Calculated properties

the fourth transition state in the aqueous cleavage of the Sn-O bond of Sn(CH3)(OH)2-OSn(OH)2CH3 (a cluster model of a tin-oxo resist) by HF2⁻ with NH4⁺ (3 further explicit waters, etchant at 1 mol/L, its parts already together, a path on which the metal first binds the new group; at this point: Sn-O breaks) was studied in ωB97M-V/SMD//B3LYP-D4, where its WBI of the Sn–O bond to the leaving group equals 0.11.
the transition state in the aqueous cleavage of the Sn-O bond of SnF3-OSi(OH)3 (a cluster model of a silicate of Sn) by acid hydrolysis with H3O⁺ (3 further explicit waters, etchant at 1 mol/L, hydrolysis; at this point: Sn-O breaks) was studied in ωB97M-V/SMD//B3LYP-D4, where its WBI of the Sn–O bond to the leaving group equals 0.13, its IAO net charge q(Sn) of the central atom equals 2.11 e and its leaving O atom charge (IAO) equals -0.88 e.
Within ωB97M-V/SMD//B3LYP-D4, transition state 2 along the aqueous HF pathway cleaving Sn-O in SnF3-OSi(OH)3, a cluster representing a silicate of Sn (3 further explicit waters, etchant at 1 mol/L, a path on which the metal first binds the new group; at this point: H transfer) is found to have a WBI of the Sn–O bond to the leaving group of 0.39, an IAO net charge q(Sn) of the central atom of 2.13 e and a leaving O atom charge (IAO) of -0.92 e.